First-principles data

| Crystal | Symmetry | System | Theory | Remark | Result | observed |
|---|---|---|---|---|---|---|
| Y2Mg3Si2 | C2/m, No. 12 | - | GGA-PBEsol | - | density of states within about 0.2 eV of the Fermi level 0.520 states/eV per atom; shear modulus (Hill average) 48.05 GPa; Young's modulus (Hill average) 115.6 GPa; Poisson's ratio (Hill average) 0.203; longitudinal speed of sound in a polycrystal 6.175 km/s; transverse speed of sound in a polycrystal 3.769 km/s | - |
| Ba2SrRuO6 | I4/m, No. 87 | - | GGA-PBEsol | - | density of states within about 0.2 eV of the Fermi level 0.542 states/eV per atom; spin polarisation near the Fermi level 89.53 %; largest spin moment on one atom 1.237 μB | - |
| Zr3Pt2Si4 | C2/m, No. 12 | under biaxial strain of +1.5% in the (010) plane | BLYP | - | density of states within about 0.2 eV of the Fermi level 0.334 states/eV per atom; energy relative to the unstrained cell 4.380 meV/atom; mean in-plane stress, positive in tension 2.500 GPa | - |
| Ba6InAu | I4/mmm, No. 139 | - | r2SCAN meta-GGA | - | density of states within about 0.2 eV of the Fermi level 0.964 states/eV per atom | - |
| A15 Cr3Pt | Pm-3n, No. 223 | under biaxial strain of +0.75% in the (111) plane | GGA-PBEsol | - | density of states within about 0.2 eV of the Fermi level 1.430 states/eV per atom; energy relative to the unstrained cell 1.175 meV/atom; mean in-plane stress, positive in tension 2.150 GPa | - |
| LaIrSn2 | Cmcm, No. 63 | - | HISS | - | density of states within about 0.2 eV of the Fermi level 0.341 states/eV per atom | - |
| W3Au | Pm-3n | -0.8% uniaxial strain along [111] | HISS | doubtful | density of states within about 0.2 eV of the Fermi level 0.576 states/eV per atom | - |
| RhCo3Ag3Pt | P-4m2, No. 115 | - | WC | - | density of states within about 0.2 eV of the Fermi level 1.139 states/eV per atom; spin polarisation near the Fermi level -65.64 %; largest spin moment on one atom 1.902 μB | - |
| Ba2CoNaN | P4/mmm, No. 123 | - | HSE06 hybrid DFT | - | density of states within about 0.2 eV of the Fermi level 0.390 states/eV per atom; shear modulus (Hill average) 24.10 GPa; Young's modulus (Hill average) 61.28 GPa; elastic constant C11 79.39 GPa; elastic constant C12 8.28 GPa; elastic constant C13 16.40 GPa | - |
| Ti3VMoN5 | R3m, No. 160 | - | HSE06 hybrid DFT | - | density of states within about 0.2 eV of the Fermi level 0.378 states/eV per atom | - |
| SmIr3B | Pm-3m, No. 221 | under biaxial strain of -1.5% in the (001) plane | TM | - | density of states within about 0.2 eV of the Fermi level 1.508 states/eV per atom; spin polarisation near the Fermi level 66.64 %; largest spin moment on one atom 5.074 μB | - |
| Cs2NaNbOF5 | I4mm | -1% uniaxial strain along [110] | DFT-LDA | - | density of states within about 0.2 eV of the Fermi level 0.542 states/eV per atom | - |
| ordered Si0.5Ge0.1Sn0.4 | R3m, No. 160 | under biaxial strain of +1% in the (10-10) plane | GGA-PBEsol | - | density of states within about 0.2 eV of the Fermi level 0.027 states/eV per atom; energy relative to the unstrained cell 2.009 meV/atom; mean in-plane stress, positive in tension 1.295 GPa | - |
| VO2(R) | - | +2.25% shear, axes [110] and [001] | AM05 | - | density of states within about 0.2 eV of the Fermi level 0.537 states/eV per atom; spin polarisation near the Fermi level 83.99 %; largest spin moment on one atom 1.024 μB | - |
| BaMoSe3 | Pm-3m, No. 221 | - | GGA-PBEsol | - | density of states within about 0.2 eV of the Fermi level 0.704 states/eV per atom; elastic constant C44 29.44 GPa | - |
| corundum-type V2O3 | R-3c | +1% biaxial strain in the (11-20) plane | r2SCAN+rVV10 | - | density of states within about 0.2 eV of the Fermi level 0.473 states/eV per atom; spin polarisation near the Fermi level 100 %; largest spin moment on one atom 1.901 μB; energy relative to the unstrained cell 0.734 meV/atom; mean in-plane stress, positive in tension 2.034 GPa | unstrained V2O3 (R-3c): ordered moment 1.2 μB (for V) |
| Mn8Cr | I4/mmm, No. 139 | using the V8Cr cell parameters | GGA-PBEsol | doubtful | density of states within about 0.2 eV of the Fermi level 1.645 states/eV per atom; spin polarisation near the Fermi level -9.61 %; largest spin moment on one atom 2.580 μB | - |
| Ag3GaTe4 | I-42m, No. 121 | - | GGA-PBEsol | - | density of states within about 0.2 eV of the Fermi level 0.620 states/eV per atom; shear modulus (Hill average) 7.62 GPa; Young's modulus (Hill average) 21.77 GPa; elastic constant C11 55.04 GPa; elastic constant C12 48.86 GPa; elastic constant C13 48.03 GPa | - |
| Nb5Ni2 | I4/mmm | on the lattice of Nb5Pd2 | GGA-PBEsol | - | density of states within about 0.2 eV of the Fermi level 1.101 states/eV per atom | - |
| CsCd4Bi3 | P4/mmm | - | TM | - | density of states within about 0.2 eV of the Fermi level 0.146 states/eV per atom | - |
| Pd3Hf | Pm-3m, No. 221 | - | r2SCAN meta-GGA | - | density of states within about 0.2 eV of the Fermi level 0.179 states/eV per atom; mean Fermi velocity 3.739 10⁵ m/s; shear modulus (Hill average) 93.29 GPa; Young's modulus (Hill average) 242.1 GPa; elastic constant C11 298.7 GPa; elastic constant C12 149.4 GPa | - |
| Mn2Co3PtNi2 | Pmm2, No. 25 | - | HSE06 hybrid DFT | doubtful: it relaxed to a cell whose proportions differ from the given one's by over 8% | density of states within about 0.2 eV of the Fermi level 0.207 states/eV per atom; spin polarisation near the Fermi level -4.61 %; largest spin moment on one atom 4.149 μB | - |
| Si2CGe | C2/m, No. 12 | - | BLYP | doubtful: a label or description may not fit the structure that was computed | density of states within about 0.2 eV of the Fermi level 0.316 states/eV per atom | - |
| YRuAu | Imma, No. 74 | using the YRuIr cell parameters | optB88-vdW | - | density of states within about 0.2 eV of the Fermi level 0.798 states/eV per atom | - |